According to HLE16, K2ZrCl2I4 in C2/m (remark: doubtful) has a CBM effective mass of 2.36 m0.

At the r²SCAN+D3(BJ) level, Po3TeSe8 in C2 shows a CBM effective mass of 0.15 m0.

According to PBEsol, Cd6S2Te3Se in P1, triclinic has a CBM effective mass of 0.06 m0.

According to rVV10, SbAs3O4F4 in P1, triclinic has a CBM effective mass of 1.15 m0.

At the LDA level, ordered AgI0.25Cl0.75 in Pm-3m, cubic shows a CBM effective mass of 0.23 m0.

At the PBEsol level, MnCd3Te4 in P-43m, cubic (remark: not the ground state) shows a CBM effective mass of 0.05 m0.

At the HLE16 level, NaLaOsH6 in F-43m, cubic (remark: doubtful) shows a CBM effective mass of 7.56 m0.

According to PBEsol, LaZrSbO6 in P312, trigonal has a CBM effective mass of 0.57 m0.

According to HSE06, Na5H4Cl in Immm, orthorhombic (remark: doubtful) has a CBM effective mass of 0.55 m0.

According to r²SCAN, AlGa3Se4 in C2 has a CBM effective mass of 0.25 m0.

At the HSE06 level, PtSnS2Se in C2/m shows a CBM effective mass of 0.37 m0.

At the r²SCAN level, Na2K2SSe in P4mm shows a CBM effective mass of 0.30 m0.

At the r²SCAN level, Rb2Li2PbO4 in C2/m, monoclinic shows a CBM effective mass of 0.47 m0.

According to r²SCAN, ordered CdIn1.5Ga0.5O4 in R-3m, rhombohedral has a CBM effective mass of 0.20 m0.

At the SCAN level, Ca2MoO5 in C2, monoclinic (remark: doubtful) shows a CBM effective mass of 3.43 m0.

At the r²SCAN level, ZnAl2SnP4 in I-42m, tetragonal shows a CBM effective mass of 0.39 m0.